Calculated properties

Compound & Symmetry & Method & Result \\
\hline
Pd8In2Bi & C2/m & r2SCAN meta-GGA & Pd–In nearest-neighbor distance 2.71 Å; Pd–Bi nearest-neighbor distance 2.75 Å \\
Sr3CaP3 & P2_13 & r²SCAN+rVV10 & Ca–P nearest-neighbor distance 2.95 Å; Sr–P nearest-neighbor distance 3.01 Å \\
Y4C & P-3m1 & r2SCAN meta-GGA & Y–C nearest-neighbor distance 2.47 Å; closest Y–Y contact distance 3.39 Å \\
Cs2Pd3ThS6 & Fmmm & r²SCAN+rVV10 & Pd–S nearest-neighbor distance 2.35 Å; Th–S nearest-neighbor distance 2.80 Å; Cs–S nearest-neighbor distance 3.41 Å \\
Rb2KCdF6 & P2_1/c & r2SCAN meta-GGA & Cd–F nearest-neighbor distance 2.13 Å; K–F nearest-neighbor distance 2.53 Å; Rb–F nearest-neighbor distance 2.83 Å \\
RbKSeS & P3m1 & r²SCAN+rVV10 & Se–S nearest-neighbor distance 2.29 Å; K–S nearest-neighbor distance 3.16 Å; Rb–S nearest-neighbor distance 3.44 Å \\
Ba3SrPo4 & Cmmm & r²SCAN+rVV10 & Sr–Po nearest-neighbor distance 3.48 Å; Ba–Po nearest-neighbor distance 3.53 Å \\
Lu5Ir3 & P6_3/mcm & r2SCAN meta-GGA & Lu–Ir nearest-neighbor distance 2.79 Å \\
Na6SnI8 & Fm-3m & r²SCAN+rVV10 & Na–I nearest-neighbor distance 3.19 Å; Sn–I nearest-neighbor distance 3.19 Å \\
NbRuAs & Pnma & r2SCAN meta-GGA & Ru–As nearest-neighbor distance 2.44 Å; Nb–As nearest-neighbor distance 2.69 Å \\
LaCu2ZnAl & I-4m2 & r2SCAN meta-GGA & Cu–Al nearest-neighbor distance 2.51 Å; closest Cu–Cu contact distance 2.51 Å; Cu–Zn nearest-neighbor distance 2.51 Å; La–Cu nearest-neighbor distance 3.20 Å \\
VWCr & Cmcm & r2SCAN meta-GGA & W–Cr nearest-neighbor distance 2.56 Å; V–Cr nearest-neighbor distance 2.57 Å \\
Na3Pd3IrO8 & C2/m & r2SCAN meta-GGA & Ir–O nearest-neighbor distance 1.95 Å; Pd–O nearest-neighbor distance 2.00 Å; Na–O nearest-neighbor distance 2.28 Å \\
CoNb4C2S4 & P2/m & r2SCAN meta-GGA & Nb–C nearest-neighbor distance 2.20 Å; Co–S nearest-neighbor distance 2.37 Å \\
Tl2ZnNiF6 & P4/mmm & r²SCAN+U & Ni–F nearest-neighbor distance 2.04 Å; Zn–F nearest-neighbor distance 2.05 Å; Tl–F nearest-neighbor distance 2.90 Å \\
Y4GaTe3 & Cmmm & r²SCAN+rVV10 & Y–Ga nearest-neighbor distance 2.86 Å; Y–Te nearest-neighbor distance 3.06 Å \\
Mn2NbV3O12 & C2/m & r²SCAN+U & V–O nearest-neighbor distance 1.66 Å; Nb–O nearest-neighbor distance 1.82 Å; Mn–O nearest-neighbor distance 2.05 Å \\
MgNi6In8 & R-3 & r2SCAN meta-GGA & Ni–In nearest-neighbor distance 2.59 Å; Mg–Ni nearest-neighbor distance 2.65 Å \\
Rb2Na3ReO6 & C2/m & r2SCAN meta-GGA & Re–O nearest-neighbor distance 1.87 Å; Na–O nearest-neighbor distance 2.37 Å; Rb–O nearest-neighbor distance 2.67 Å \\
Gd3In & Pm-3m & r2SCAN meta-GGA & closest Gd–Gd contact distance 3.46 Å; Gd–In nearest-neighbor distance 3.46 Å \\
Fe10ZnAl5 & I422 & r2SCAN meta-GGA & closest Fe–Fe contact distance 2.33 Å; Zn–Al nearest-neighbor distance 2.33 Å; Fe–Al nearest-neighbor distance 2.42 Å \\
RbTlCaBr6 & P-31c & r²SCAN+rVV10 & Tl–Br nearest-neighbor distance 2.77 Å; Ca–Br nearest-neighbor distance 2.88 Å; Rb–Br nearest-neighbor distance 3.37 Å \\
CsKPbCl4 & I4mm & r²SCAN+rVV10 & Pb–Cl nearest-neighbor distance 2.76 Å; K–Cl nearest-neighbor distance 3.06 Å; Cs–Cl nearest-neighbor distance 3.26 Å \\
Zr2Be2Zn & Cmmm & r2SCAN meta-GGA & closest Be–Be contact distance 2.21 Å; Be–Zn nearest-neighbor distance 2.54 Å; Zr–Be nearest-neighbor distance 2.64 Å \\
V4Rh3Ir & Pmc2_1 & r2SCAN meta-GGA & closest V–V contact distance 2.35 Å; V–Ir nearest-neighbor distance 2.62 Å; V–Rh nearest-neighbor distance 2.62 Å \\
Sr2CaSi2 & P4/mbm & r2SCAN meta-GGA & closest Si–Si contact distance 2.40 Å; Ca–Si nearest-neighbor distance 3.22 Å; Sr–Si nearest-neighbor distance 3.31 Å \\
Y4Ir2Cu & R-3m & r2SCAN meta-GGA & Y–Ir nearest-neighbor distance 2.93 Å; Y–Cu nearest-neighbor distance 2.97 Å \\
Sr3In4Ge2 & C2/m & r2SCAN meta-GGA & In–Ge nearest-neighbor distance 2.80 Å; Sr–Ge nearest-neighbor distance 3.22 Å; Sr–In nearest-neighbor distance 3.22 Å \\
Zr3Pd3Zn2 & P6_3/mcm & r2SCAN meta-GGA & closest Zn–Zn contact distance 2.62 Å; Zr–Pd nearest-neighbor distance 2.74 Å \\
KCuHF6 & P1 & r2SCAN meta-GGA & H–F nearest-neighbor distance 1.07 Å; Cu–F nearest-neighbor distance 1.76 Å; K–F nearest-neighbor distance 2.67 Å \\
Zr2Pt9Sn & P4/mmm & r2SCAN meta-GGA & closest Pt–Pt contact distance 2.82 Å; Zr–Pt nearest-neighbor distance 2.82 Å; Pt–Sn nearest-neighbor distance 2.84 Å \\
C6H8N10S2Zn & P-1 & r²SCAN+rVV10 & N–H nearest-neighbor distance 1.01 Å; C–H nearest-neighbor distance 1.08 Å; closest N–N contact distance 1.15 Å; C–N nearest-neighbor distance 1.33 Å; C–S nearest-neighbor distance 1.73 Å; Zn–N nearest-neighbor distance 1.97 Å \\